First-principles data

crystal & symmetry & theory & remark & result \\
\hline
CaSnO$_3$(010) [Pnma] with a MgMoN$_2$(10-10) [P6$_3$/mmc] overlayer & - & r2SCAN+rVV10 & - & work of separation 1.87 J m-2; shortest interatomic distance across the interface 2.03 Å; dipole-induced potential shift at the interface 0.290 eV \\
orthorhombic AlYTe$_3$ & Pnma & r2SCAN & - & density ρ 4.93 g/cm^3; signed distance to the hull of all other phases (positive above) 122 meV atom⁻¹; cohesive energy (E$_{coh}$) 3.91 eV/atom \\
MgAl2Se4 on BiOBr & - & r2SCAN+rVV10 & - & interlayer binding energy per unit area 11.2 meV/Å^2; vdW gap width 3.55 Å; interface dipole (ID) 0.0331 eV \\
La$_2$O$_3$(0001) [P-3m1] with a VRh$_3$(110) [Pm-3m] overlayer & - & r2SCAN+rVV10 & - & shortest interatomic distance across the interface 1.83 Å; dipole-induced potential shift at the interface 1.41 eV \\
BN on MoTe2 & - & HSE06 with r2SCAN's spin-orbit shift & - & calculated bandgap of MoTe$_2$ 1.37 eV; calculated bandgap of BN 5.65 eV \\
P4/nmm CaHBr(001) on Fd-3m Si(100), fit 2 & - & r2SCAN+rVV10 with HSE06 band edges & - & VBO (CaHBr − Si) -2.38 eV; CBO (CaHBr − Si) 1.66 eV \\
film of PbZrO$_3$(001) [Pbam] on MgGeAs$_2$(001) [I-42d] & - & r2SCAN+rVV10 with HSE06 band edges & - & VBO (PbZrO$_3$ − MgGeAs$_2$) -1.91 eV; CBO (PbZrO$_3$ − MgGeAs$_2$) 0.107 eV \\
MgCl$_2$(0001) [P-3m1] covered by Zr$_3$O(0001) [R-3c] & - & r2SCAN+rVV10 with HSE06 band edges & this method failed a lab check: a barrier's change between two metals on one substrate & n-SBH 1.68 eV; p-SBH 5.33 eV \\
CaGeN$_2$(001) [I-42d] with a CoB(210) [Pnma] overlayer & - & r2SCAN+rVV10 & this method failed a lab check: work of separation & work of separation 2.96 J m-2 \\
film of SrCN$_2$(01-12) [R-3m] on BaSe(100) [Fm-3m] & - & r2SCAN+rVV10 with HSE06 band edges & - & VBO (SrCN$_2$ − BaSe) -0.632 eV; CBO (SrCN$_2$ − BaSe) 1.11 eV \\
CdZnTe$_2$(112) [P-4m2] [zincblende (110)] with a FeAl$_3$Si$_2$(100) [Pbcn] overlayer & - & r2SCAN+rVV10 & this method failed a lab check: work of separation & work of separation 0.748 J m-2 \\
film of Sr$_3$P$_4$(110) [Fdd2] on CsPbBr$_3$(010) [Pnma] & - & r2SCAN+rVV10 with HSE06 band edges & - & VBO (Sr$_3$P$_4$ − CsPbBr$_3$) 0.443 eV; CBO (Sr$_3$P$_4$ − CsPbBr$_3$) 0.276 eV \\
film of CaSnO$_3$(10-14) [R-3] on CdZnTe$_2$(100) [P-4m2] [zincblende (110)] & - & r2SCAN+rVV10 with HSE06 band edges & - & VBO (CaSnO$_3$ − CdZnTe$_2$) -3.16 eV; CBO (CaSnO$_3$ − CdZnTe$_2$) 0.113 eV \\
amorphous Nd$_{0.6}$Hf$_{0.4}$O$_{1.7}$/GaN & - & r2SCAN with hybrid band edges & a learned potential made the glass; 4f levels left out & valence band offset (VBO, barrier for holes) 0.808 eV \\
Ca$_4$As$_2$O(001) [I4/mmm] with a Ba$_3$P$_{14}$(010) [P2$_1$/c] overlayer & - & r2SCAN+rVV10 & - & work of separation 0.473 J m-2; shortest interatomic distance across the interface 2.87 Å; dipole-induced potential shift at the interface 1.09 eV \\
Ta$_2$GaC(0001) [P6$_3$/mmc] with a ZrRh$_3$(111) [Pm-3m] overlayer & - & r2SCAN+rVV10 & - & work of separation 5.52 J m-2; shortest interatomic distance across the interface 2.51 Å; work function of ZrRh$_3$ minus that of Ta$_2$GaC -0.469 eV \\
rhombohedral Mo$_3$Te$_4$ & R-3 & r2SCAN & - & r²SCAN work of adhesion W$_{ad}$ with MgO(001) 0.09 J m-2; interfacial excess energy per unit area in contact with MgO(001) at the r²SCAN level 1.28 J m-2; r2SCAN ratio of work of adhesion on MgO(001) to work of cohesion 0.16 \\
junction between BaTiO$_3$ and BaSnO$_3$ (substrate: SrSnO$_3$(001)) & - & a dielectric-dependent hybrid+SOC & - & VBO (BaTiO$_3$ − BaSnO$_3$) 0.824 eV; calculated bandgap of BaTiO$_3$ 3.11 eV; calculated bandgap of BaSnO$_3$ 3.46 eV \\
Ba$_3$Nb$_2$O$_8$(01-12) [R-3m] covered by PrCd(100) [Pm-3m] & - & r2SCAN+rVV10 with HSE06 band edges & this method failed a lab check: a barrier's change between two metals on one substrate; 4f levels left out & n-SBH 1.16 eV; p-SBH 5.03 eV \\
Cu$_2$SiSe$_3$(010) [Cc] with a WC(10-11) [P-6m2] overlayer & - & r2SCAN+rVV10 & - & shortest interatomic distance across the interface 2.03 Å; dipole-induced potential shift at the interface -0.792 eV \\
film of CuGaTe$_2$(110) [I-42d] on CaMg$_2$Sb$_2$(10-11) [P-3m1] & - & r2SCAN+rVV10 with HSE06 band edges & - & VBO (CuGaTe$_2$ − CaMg$_2$Sb$_2$) -0.124 eV; CBO (CuGaTe$_2$ − CaMg$_2$Sb$_2$) -0.0989 eV \\
CdS(110) [F-43m] with a ThSe(100) [Fm-3m] overlayer, fit 2 & - & r2SCAN+rVV10 & - & shortest interatomic distance across the interface 2.72 Å; dipole-induced potential shift at the interface -2.14 eV \\
MgI$_2$/GeS vdW heterojunction & - & r2SCAN+rVV10 & - & interlayer binding energy per unit area 12.2 meV/Å^2; vdW gap width 3.58 Å; interface dipole (ID) -0.154 eV \\
CaWO$_4$(112) [I4$_1$/a] with a CdS(11-20) [P6$_3$mc] overlayer & - & r2SCAN+rVV10 & - & work of separation 0.676 J m-2; shortest interatomic distance across the interface 2.29 Å; dipole-induced potential shift at the interface 0.0706 eV \\